With r2SCAN meta-GGA, we obtain for Cu-site Na in amorphous Cu50Ta50 (site average) (remark: not checked against measurements; a learned potential made the glass; only 1 site gave a value; sites were chosen for an easy hop of the host's atom) a vacancy-mediated migration barrier into an adjacent Cu vacancy of 0.48 eV.

With PBEsol on r2SCAN geometries, we obtain for Cu-site Al in amorphous Cu50Zr50 (site average) (remark: not checked against measurements; a learned potential made the glass; some hops end in hardly any well; only 2 sites gave a value; sites were chosen for an easy hop of the host's atom) a vacancy-mediated migration barrier into an adjacent Cu vacancy of 1.49 eV.